Simulation summary

* monolayer H-terminated Ge(110) (one H per top Ge atom) after uptake of a further 1.5 H atoms per nm², removal of one surface atom as GeH2(g), 1.36 nm² surface cell: rev-vdW-DF2//r²SCAN+rVV10 (remark: not checked against measurements; a rebuilt layer, which a real surface needn't reach; an upper bound) E_rem, lowest value among the sites found, any ligands sourced from the surface 3.39 eV
* initially bare α-quartz SiO2(0001), closed by siloxane bridges, after replacing 2.8 O per nm² by 2 Cl each, removal of one surface atom as SiCl4(g), 1.44 nm² cell: r²SCAN+rVV10 (remark: not checked against measurements; a rebuilt layer, which a real surface needn't reach; an upper bound) E_rem, lowest value among the sites found, any ligands sourced from the surface 9.17 eV
* SrO-ended tetragonal SrTiO3(001) after HF adsorption at 14.9 per nm² on the bare surface, removal of one surface atom as H2O(g), 1.21 nm² surface cell: r²SCAN+rVV10 (remark: not checked against measurements; a rebuilt layer, which a real surface needn't reach; an upper bound) E_rem, lowest value among the sites found, any ligands sourced from the surface 1.05 eV
* diamond(111), with one H on each top C atom, after adsorbing 13.7 H per nm², removal of one surface atom as CH2(g), 0.88 nm² cell: HSE06//r²SCAN+rVV10 (remark: not checked against measurements; a rebuilt layer, which a real surface needn't reach; an upper bound) E_rem, lowest value among the sites found, any ligands sourced from the surface 6.68 eV
* hydroxylated (001)-oriented monoclinic ZrO2 with 7.5 bridging OH nm⁻², plus 7.5 adsorbed HF nm⁻², removal of one surface atom as ZrF4(g), 1.07 nm² surface cell: r²SCAN+rVV10 (remark: not checked against measurements; a rebuilt layer, which a real surface needn't reach; an upper bound) E_rem, lowest value among the sites found, any ligands sourced from the surface 5.84 eV
* hexagonal La2O3(0001) dosed from the pristine state to 3.3 adsorbed HF per nm², removal of one surface atom as H2O(g), 1.20 nm² surface cell: rev-vdW-DF2//r²SCAN+rVV10 (remark: not checked against measurements; a rebuilt layer, which a real surface needn't reach; an upper bound) E_rem, lowest value among the sites found, any ligands sourced from the surface 2.32 eV
* HF/β-Si3N4(0001) (reconstructed, initially bare, HF coverage 4.7 nm⁻²), removal of one surface atom as SiF4(g), 1.50 nm² surface cell: RPBE//r²SCAN+rVV10 (remark: not checked against measurements; a rebuilt layer, which a real surface needn't reach; an upper bound) E_rem, lowest value among the sites found, any ligands sourced from the surface 7.21 eV
* GaN(0001) after 1.0 HF per nm² adsorb on a surface having three Ga–OH and one Ga–H2O per four top-layer Ga atoms, removal of one surface atom as NH3(g), 1.05 nm² surface cell: HSE06//r²SCAN+rVV10 (remark: not checked against measurements; a rebuilt layer, which a real surface needn't reach; an upper bound; the polar slab has an unscreened field; the starting surface has a lower form) E_rem, lowest value among the sites found, any ligands sourced from the surface 0.99 eV
* bare InP(110) following oxygen adsorption, 24.5 × 10¹⁴ cm⁻² O added, removal of one surface atom as In(g), 1.47 nm² surface cell: rev-vdW-DF2//r²SCAN+rVV10 (remark: not checked against measurements; a rebuilt layer, which a real surface needn't reach; an upper bound) E_rem, lowest value among the sites found, any ligands sourced from the surface 5.22 eV
* initially bare anatase TiO2(001), after adsorbing 5.5 HBr per nm², removal of one surface atom as H2O(g), 1.28 nm² cell: r²SCAN+rVV10 (remark: not checked against measurements; a rebuilt layer, which a real surface needn't reach; an upper bound; the starting surface has a lower form) E_rem, lowest value among the sites found, any ligands sourced from the surface 1.12 eV
* bare ZrN(100) following fluorine adsorption, 9.5 × 10¹⁴ cm⁻² F added, removal of one surface atom as ZrF4(g), 0.84 nm² surface cell: rev-vdW-DF2//r²SCAN+rVV10 (remark: not checked against measurements; a rebuilt layer, which a real surface needn't reach; an upper bound) E_rem, lowest value among the sites found, any ligands sourced from the surface 3.59 eV